MnPdF6 (No. 149) / r2SCAN+U / net magnetic moment: 0.00 μB/atom
Mn3F8 (No. 14) / r2SCAN+U+rVV10 / net magnetic moment: 1.18 μB/atom
SnS (No. 198) / r2SCAN / net magnetic moment: 0.00 μB/atom
IBrCl2 (No. 12) / r2SCAN+D4 / net magnetic moment: 0.00 μB/atom
BaGaPbH (No. 156) / HSE06 / net magnetic moment: 0.00 μB/atom
Cs2PbAs2 (Ibam) / r2SCAN+rVV10 / net magnetic moment: 0.00 μB/atom
SrCaSeS (P4/mmm) / vdW-DF-cx / net magnetic moment: 0.00 μB/atom
CaFeO3 (No. 146) / r2SCAN (remark: the magnetic order is undecided) / net magnetic moment: 0.00 μB/atom
Fe5V3O12 (No. 5) / r2SCAN+U / net magnetic moment: 0.15 μB/atom
Lu10Mn12CuC18 (No. 8) / r2SCAN (remark: the magnetic order is undecided) / net magnetic moment: 0.06 μB/atom
Mg5Cu3Al (No. 21) / r2SCAN / net magnetic moment: 0.00 μB/atom
CaCo2 (No. 194) / r2SCAN / net magnetic moment: 0.93 μB/atom